First-principles data

crystal; symmetry; case; functional; film thickness t between the outermost non-hydrogen atom centers [angstrom]; smallest separation between two non-hydrogen atoms [angstrom]
(101̄0) 2H-silicon carbide surface; -; hydrogen-terminated film, 16.0 Å thick; DFT (PBEsol); 14.20; 1.876
(111) silicon surface; -; hydrogen-terminated film, 12.6 Å thick; DFT (PBE); 10.21; 2.361
(110) zinc-blende SiGe surface; -; hydrogen-terminated film, 3.9 Å thick; DFT (PBEsol); 1.912; 2.376
(100) SiSn surface; No. 25; hydrogen-terminated film, 14.7 Å thick; DFT (PBEsol); 12.85; 2.348
Ge3Si; P63mc; (10-10) surface, 10.2 Å film, hydrogen-capped; DFT (LDA); 9.043; 2.370
(112̄0) SnSiGe₂ surface; No. 160; hydrogen-terminated film, 8.4 Å thick; DFT (PBE); 6.490; 2.419